{"formula": "baddeleyite-type HfO₂", "case": "H-Zr pair (Hᵢ–Zr_Hf), charge -1, C1 symmetry, local vibrational mode: the highest of 3", "xc": "DFT (r2SCAN)", "harmonic wavenumber [cm-1]": 1516, "harmonic wavenumber (D in place of the defect's H) [cm-1]": 1086}
{"formula": "methylated amorphous SiO2 (a model of SiOCH), with 2.8 Si-CH3 and 1.4 OH per nm², carrying the product of O-H* + MoCl5 → O-MoCl4* + HCl", "case": "H2 adsorbed, 1.45 nm² cell", "xc": "transition-state theory on HSE06-D3(BJ)//r2SCAN+rVV10", "remark": "not checked against measurements; one patch of a glass that a learned potential made; the reference surface relaxed to a lower form; the slab may have a lower form", "log10 of the rate constant of molecular desorption in s⁻¹ (150 °C)": 12.3, "log10 of the rate constant of molecular desorption in s⁻¹ (250 °C)": 12.2, "log10 of the rate constant of molecular desorption in s⁻¹ (350 °C)": 12.1, "log10 of the rate constant of molecular desorption in s⁻¹ (450 °C)": 12.0}
{"formula": "wurtzite GaN", "sg": "P63mc", "case": "Ge on Ga's site next to a vacancy of N, charge 0", "xc": "DFT (r2SCAN)", "remark": "such values missed their lab check", "initial-state N 1s binding-energy shift from the perfect crystal (mean over 3 atoms 2.5 Å from the defect's centre) [eV]": 0.02, "initial-state N 1s binding-energy shift from the perfect crystal (mean over 5 atoms 3.2 Å from the defect's centre) [eV]": 0.16, "initial-state N 1s binding-energy shift from the perfect crystal (one atom 3.3 Å from the defect's centre) [eV]": 0.16}
{"formula": "clean (110) surface of tungsten", "case": "surface W atom (bonded to 10 W, and to O of the adsorbate; 0.3 Å above the adsorbate-free surface's top heavy atom) beside reacted Si(OEt)4 (split into C6H15O3Si (on W) and C2H5O (on W)), areal coverage of 0.88 per square nanometer", "xc": "r2SCAN ΔSCF on r2SCAN+rVV10 geometries", "remark": "its lab check passed, but had no case like this; other products may be lower", "core-level W 4f7/2 binding energy (from the Fermi level, calibrated to one measured line) [eV]": 31.86, "core-level W 4f7/2 binding-energy shift (relative to the substrate's own line) [eV]": 0.47, "initial-state part of the W 4f7/2 shift (relative to the substrate's own line) [eV]": 0.55, "final-state (screening) part of the W 4f7/2 shift (relative to the substrate's own line) [eV]": -0.08}
{"formula": "AlN", "case": "H-vacancy pair (Hᵢ–Vac_Al), charge 0, spin 1, about Cs symmetry, nucleus: Al with 4 N at 1.84 to 1.92 Å, 4.55 Å from the atom with the most spin", "xc": "PBEsol on HSE06 geometries", "quadrupole coupling eQVzz/h of ²⁷Al [MHz]": -4.63, "net spin on the atom (in its Voronoi cell) [electrons]": 0.005}
{"formula": "CsCl-type RhAl with its (110) face coated by a thin layer of melt-quenched TaN", "case": "overlayer of 44 atoms/nm², configurational average (n = 2), 100 Å² surface supercell", "xc": "r2SCAN + Boltzmann transport", "remark": "this method missed its lab check on pure metals; a learned potential made the layer; a wider cell would probably scatter more", "diffuseness 1 - p of electron scattering (share of drift momentum lost, 0 if specular)": 0.526, "added resistivity times thickness per surface of a thick film (averaged over current directions) [μΩ cm nm]": 14.88, "added resistivity times thickness per surface of a thick film (current along [001]) [μΩ cm nm]": 17.98, "added resistivity times thickness per surface of a thick film (current along [1-10]) [μΩ cm nm]": 11.83}
{"formula": "CHCHCCHC* decomposition to CHCCCHC* + H* on the Si termination of C49-TiSi₂(021) in the a < c < b cell setting", "xc": "RPBE//rev-vdW-DF2", "remark": "the saddle has no imaginary mode on a rigid slab", "activation barrier from the adsorbed reactant [eV]": 1.93}
{"formula": "a 5-layer stack of MoS2 in AbA BaB CbC BaB AbA stacking", "case": "sites lettered from the bottom, anions in capitals", "xc": "r2SCAN+rVV10", "remark": "not checked against measurements", "mean electrostatic potential at layer 2's atoms minus layer 1's (from the bottom) [mV]": 8.6, "electron transfer upward from layer 1 to layer 2 [×10¹² cm⁻²]": -0.05, "mean electrostatic potential at layer 3's atoms minus layer 2's (from the bottom) [mV]": 56.2, "electron transfer upward from layer 2 to layer 3 [×10¹² cm⁻²]": -1.81, "mean electrostatic potential at layer 4's atoms minus layer 3's (from the bottom) [mV]": -56.2, "electron transfer upward from layer 3 to layer 4 [×10¹² cm⁻²]": 1.81}
{"formula": "layered hexagonal ZnO doped with 25 cat% Mg, held flat", "case": "zero pressure, one Zn₃₆Mg₁₂O₄₈ SQS", "xc": "r2SCAN+rVV10", "mean Bader charge of Zn [e]": 1.30, "mean Bader charge of Mg [e]": 1.74, "mean Bader charge of O [e]": -1.41}
{"formula": "amorphous InGaZnO₄ cooled from the melt at 3 K/ps", "case": "In atom (bonded to 5 O; to 6 O without the defect; 1.96 Å from the defect) at an O vacancy holding one H (charge -1; as H on metal; the missing O was bonded to 3 In; nearest metals In at 1.9 Å, In at 1.9 Å, In at 2.0 Å, Zn at 2.9 Å and Ga at 3.5 Å)", "xc": "LAK on r2SCAN geometries", "remark": "such values missed their lab check, which had only other elements; a learned potential made the glass; metals trap two of the electrons, and in HSE06 such forms are almost never as stable as charge +1; includes a lasting rearrangement of the glass", "quadrupole coupling C_Q of ¹¹⁵In [MHz]": -136}
{"formula": "activated complex in the gas-phase addition reaction between VOCl₃ and N₂H₄ that gives V(NH₂NH)(OH)Cl₃", "case": "on the S = 0 spin surface", "xc": "ωB97X-D3(BJ)", "H-N distance (breaking bond) [Å]": 1.29, "H-N Mayer bond order (breaking bond)": 0.38, "V-N distance (forming bond) [Å]": 2.06, "V-N Mayer bond order (forming bond)": 1.31, "H-O distance (forming bond) [Å]": 1.19, "H-O Mayer bond order (forming bond)": 0.50}
{"formula": "the reaction Ir(cyclo[CCHCHCHCH])(C2H4)2* → Ir(C2H4)2* + cyclo[CCHCHCHCH]* on Ir(111)", "xc": "optB88-vdW//rev-vdW-DF2", "remark": "the same calculation in rev-vdW-DF2 missed its lab check; the saddle has no imaginary mode on a rigid slab; the saddle is mainly another motion than the bond's breaking", "activation barrier from the adsorbed reactant [eV]": 0.73}